DFT results

formula  space group  case  functional  result
Sn8AuPd  C222, #21  -1.5% uniaxial strain along [010]  DFT (LDA)  maximum first-shell bond length around palladium 2.773 Å; average transverse strain 0.489 %
PtPdSi2  Pmn21  at 12 GPa  DFT (r2SCAN)  maximum first-shell bond length around palladium 2.847 Å; volume strain εV -5.665 %
Pd2Pt2GeSi  Cm, #8  +1.2% uniaxial strain along [010]  DFT (r2SCAN)  maximum first-shell bond length around palladium 3.083 Å; average transverse strain -0.497 %
PdSeS  Pca21, #29  -1.5% biaxial strain in the (001) plane  rVV10  maximum first-shell bond length around palladium 2.507 Å; out-of-plane strain ε⊥ for the (001) orientation 0.682 %